Computed values

| compound | space group | case | functional | remark | result |
|---|---|---|---|---|---|
| silicon carbide (SiC) | P6₃mc | Ti substituting for Si at the (0001) stacking fault, (4,1) in Zhdanov notation,, 4H polytype, Zhdanov numbers counted towards the Si face, charge 0 | r2SCAN (VASP) | - | relaxation volume (far from the fault) 5.4 Å³ |
| o-hafnia | Pca2₁ | Cuᵢ, in the lowest form on its migration path | DFT (r2SCAN) | not checked against measurements | relaxation volume (charge +2, Fermi level at the valence band top) 11.0 Å³; relaxation volume (charge +2, Fermi level at the conduction band bottom) 14.6 Å³ |